{"formula": "reaction Mo(N(CH3)2)4(g) + 2/3 Si3H8(g) → MoSi2(s) + 4 CH3NCH2(g) + 14/3 H2(g)", "xc": "ωB97M(2) with measured sublimation enthalpies and rev-vdW-DF2's formation energy of the solid", "remark": "the same calculation in ωB97M-V missed its lab check", "reaction enthalpy at 298 K [eV]": 0.31}
{"formula": "reaction MoO2(acac)2(g) + chd(g) → Mo(s) + C6H6(g) + 4 CH3CHO(g) + 2 CO(g)", "case": "acac: acetylacetonate, chd: 1,3-cyclohexadiene", "xc": "ωB97M-V with measured sublimation enthalpies", "remark": "this method missed its lab check", "reaction enthalpy at 298 K [eV]": 2.63}
{"formula": "reaction IrCp(CO)2(g) + 5 (CH3)2NNH2(g) → Ir(s) + 5 CH3NCH2(g) + 5 HCN(g) + 2 CO(g) + 15/2 H2(g)", "xc": "ωB97M-V with measured sublimation enthalpies", "remark": "this method missed its lab check", "reaction enthalpy at 298 K [eV]": 7.05}
{"formula": "reaction 3 Mo(CO)6(g) + SiCl4(g) + 2 H2(g) → Mo3Si(s) + 18 CO(g) + 4 HCl(g)", "xc": "CCSD(T) with measured sublimation enthalpies and rev-vdW-DF2's formation energy of the solid", "reaction enthalpy at 298 K [eV]": 9.33}